Calculated properties

Rh₃Mg₂Ce in P3̄m1 was studied in r2SCAN, where its mean Bader basin volume (Ce) equals 17.4 Å³, its mean Bader basin volume (Mg) equals 5.6 Å³ and its mean Bader basin volume (Rh) equals 24.1 Å³.

Within r2SCAN, TiPd5 in Cmmm is found to have a mean Bader basin volume (Ti) of 9.4 Å³ and a mean Bader basin volume (Pd) of 15.9 Å³.

MgLa₃O in Pmmm was studied in r²SCAN+rVV10, where its mean Bader basin volume (La) equals 30.0 Å³, its mean Bader basin volume (Mg) equals 33.0 Å³ and its mean Bader basin volume (O) equals 12.5 Å³.

L12 Al₃Sc was studied in r2SCAN, where its mean Bader basin volume (Sc) equals 11.5 Å³ and its mean Bader basin volume (Al) equals 18.9 Å³.

Within r²SCAN+rVV10, DyO₂H₂Cl in P2₁/m is found to have a mean Bader basin volume (Dy) of 13.3 Å³, a mean Bader basin volume (O) of 12.7 Å³, a mean Bader basin volume (H) of 2.1 Å³ and a mean Bader basin volume (Cl) of 26.0 Å³.

BiIn₂Pd₉ in P4/mmm was studied in r2SCAN, where its mean Bader basin volume (Pd) equals 16.5 Å³, its mean Bader basin volume (In) equals 14.7 Å³ and its mean Bader basin volume (Bi) equals 18.3 Å³.

Within r2SCAN, V2Ru3Rh3 in Pmmm is found to have a mean Bader basin volume (V) of 9.1 Å³, a mean Bader basin volume (Ru) of 14.8 Å³ and a mean Bader basin volume (Rh) of 15.0 Å³.

U₂Li₃NaSe₆ in C2/m was studied in r2SCAN, where its mean Bader basin volume (Na) equals 9.2 Å³, its mean Bader basin volume (Li) equals 4.2 Å³, its mean Bader basin volume (U) equals 20.8 Å³ and its mean Bader basin volume (Se) equals 36.9 Å³.

Ga₂InZn₂ in P4/mbm was studied in r2SCAN, where its mean Bader basin volume (Zn) equals 16.1 Å³, its mean Bader basin volume (In) equals 22.7 Å³ and its mean Bader basin volume (Ga) equals 18.6 Å³.

La5Pd5Pt2 in C2/m was studied in r2SCAN, where its mean Bader basin volume (La) equals 22.1 Å³, its mean Bader basin volume (Pd) equals 25.4 Å³ and its mean Bader basin volume (Pt) equals 25.5 Å³.

Within r2SCAN, In₄PdCoSr₂ in Amm2 is found to have a mean Bader basin volume (Sr) of 20.2 Å³, a mean Bader basin volume (Co) of 19.6 Å³, a mean Bader basin volume (Pd) of 24.6 Å³ and a mean Bader basin volume (In) of 28.3 Å³.

Ba₂O₅S in C2/m was studied in r2SCAN, where its mean Bader basin volume (Ba) equals 26.1 Å³, its mean Bader basin volume (S) equals 3.6 Å³ and its mean Bader basin volume (O) equals 17.0 Å³.

Within r2SCAN, Al₂Ir₂Ca₃ in Pbcm is found to have a mean Bader basin volume (Ca) of 14.8 Å³, a mean Bader basin volume (Ir) of 39.1 Å³ and a mean Bader basin volume (Al) of 17.4 Å³.

Within r²SCAN+U, W₄ZnCu₃O₁₆ in P1 is found to have a mean Bader basin volume (Cu) of 9.1 Å³, a mean Bader basin volume (Zn) of 8.8 Å³, a mean Bader basin volume (W) of 8.8 Å³ and a mean Bader basin volume (O) of 12.2 Å³.

Within r2SCAN, Zn₅Cu₂Sr₅ in C2/m is found to have a mean Bader basin volume (Sr) of 22.2 Å³, a mean Bader basin volume (Cu) of 25.0 Å³ and a mean Bader basin volume (Zn) of 33.5 Å³.

Within r²SCAN+U, CrCuNa₂F₇ in Pnma is found to have a mean Bader basin volume (Na) of 8.9 Å³, a mean Bader basin volume (Cu) of 8.6 Å³, a mean Bader basin volume (Cr) of 7.6 Å³ and a mean Bader basin volume (F) of 14.7 Å³.